DFT results

We ran r2SCAN shifted to the HSE06 gap on Bi₂Mg₆NP in Fm-3m, no. 225 and found that its α at 589 nm (direct transitions only) is 22 per μm and its maximum theoretical PV efficiency for a 0.5-micrometer-thick absorber (direct absorption only) is 29.8 %.